MnAlCl6 in P1 / harmonic phonons (r2SCAN+rVV10, with PBEsol+U's Born charges) / min. optical phonon freq. at Γ (DFT-r2SCAN, neg. if imag.) 98 cm⁻¹ / highest optical phonon frequency at the Gamma point calculated with r2SCAN without LO/TO splitting 414 cm⁻¹ / minimum r2SCAN phonon frequency at cell-doubling zone-boundary points (negative if imaginary) 25 cm⁻¹ / r2SCAN imaginary soft-mode frequency (most negative value, 0 if none) 0 cm⁻¹ / r²SCAN maximum phonon frequency ω_max 436 cm⁻¹ / mean phonon wavenumber at the r²SCAN level 209 cm⁻¹
AcNi2 intermetallic in No. 227 / r2SCAN, harmonic / min. optical phonon freq. at Γ (DFT-r2SCAN, neg. if imag.) 86 cm⁻¹ / highest optical phonon frequency at the Gamma point calculated with r2SCAN without LO/TO splitting 160 cm⁻¹ / minimum r2SCAN phonon frequency at cell-doubling zone-boundary points (negative if imaginary) 29 cm⁻¹ / r2SCAN imaginary soft-mode frequency (most negative value, 0 if none) 0 cm⁻¹ / r²SCAN maximum phonon frequency ω_max 160 cm⁻¹ / mean phonon wavenumber at the r²SCAN level 116 cm⁻¹
Y3Pd4 intermetallic in No. 148 / r2SCAN, harmonic / min. optical phonon freq. at Γ (DFT-r2SCAN, neg. if imag.) 47 cm⁻¹ / highest optical phonon frequency at the Gamma point calculated with r2SCAN without LO/TO splitting 181 cm⁻¹ / minimum r2SCAN phonon frequency at cell-doubling zone-boundary points (negative if imaginary) 34 cm⁻¹ / r2SCAN imaginary soft-mode frequency (most negative value, 0 if none) 0 cm⁻¹ / r²SCAN maximum phonon frequency ω_max 182 cm⁻¹ / mean phonon wavenumber at the r²SCAN level 109 cm⁻¹
scandium platinum silicide (ScPt5Si) in No. 123 / r2SCAN, harmonic / min. optical phonon freq. at Γ (DFT-r2SCAN, neg. if imag.) 81 cm⁻¹ / highest optical phonon frequency at the Gamma point calculated with r2SCAN without LO/TO splitting 371 cm⁻¹ / minimum r2SCAN phonon frequency at cell-doubling zone-boundary points (negative if imaginary) 45 cm⁻¹ / r2SCAN imaginary soft-mode frequency (most negative value, 0 if none) 0 cm⁻¹ / r²SCAN maximum phonon frequency ω_max 371 cm⁻¹ / mean phonon wavenumber at the r²SCAN level 167 cm⁻¹
Ti4Cd2N in Fd-3m / r2SCAN+rVV10, harmonic / min. optical phonon freq. at Γ (DFT-r2SCAN, neg. if imag.) 48 cm⁻¹ / highest optical phonon frequency at the Gamma point calculated with r2SCAN without LO/TO splitting 443 cm⁻¹ / minimum r2SCAN phonon frequency at cell-doubling zone-boundary points (negative if imaginary) 40 cm⁻¹ / r2SCAN imaginary soft-mode frequency (most negative value, 0 if none) 0 cm⁻¹ / r²SCAN maximum phonon frequency ω_max 443 cm⁻¹ / mean phonon wavenumber at the r²SCAN level 221 cm⁻¹
Pd12Au3Sb in Im-3m / r2SCAN, harmonic / min. optical phonon freq. at Γ (DFT-r2SCAN, neg. if imag.) 71 cm⁻¹ / highest optical phonon frequency at the Gamma point calculated with r2SCAN without LO/TO splitting 201 cm⁻¹ / minimum r2SCAN phonon frequency at cell-doubling zone-boundary points (negative if imaginary) 31 cm⁻¹ / r2SCAN imaginary soft-mode frequency (most negative value, 0 if none) 0 cm⁻¹ / r²SCAN maximum phonon frequency ω_max 211 cm⁻¹ / mean phonon wavenumber at the r²SCAN level 129 cm⁻¹
AcGaN in R-3m / r2SCAN, harmonic / min. optical phonon freq. at Γ (DFT-r2SCAN, neg. if imag.) 90 cm⁻¹ / highest optical phonon frequency at the Gamma point calculated with r2SCAN without LO/TO splitting 472 cm⁻¹ / minimum r2SCAN phonon frequency at cell-doubling zone-boundary points (negative if imaginary) 48 cm⁻¹ / r2SCAN imaginary soft-mode frequency (most negative value, 0 if none) 0 cm⁻¹ / r²SCAN maximum phonon frequency ω_max 498 cm⁻¹ / mean phonon wavenumber at the r²SCAN level 213 cm⁻¹
Er2Hf2O7 pyrochlore / r2SCAN, harmonic / min. optical phonon freq. at Γ (DFT-r2SCAN, neg. if imag.) 29 cm⁻¹ / highest optical phonon frequency at the Gamma point calculated with r2SCAN without LO/TO splitting 808 cm⁻¹ / minimum r2SCAN phonon frequency at cell-doubling zone-boundary points (negative if imaginary) 30 cm⁻¹ / r2SCAN imaginary soft-mode frequency (most negative value, 0 if none) 0 cm⁻¹ / r²SCAN maximum phonon frequency ω_max 814 cm⁻¹ / mean phonon wavenumber at the r²SCAN level 320 cm⁻¹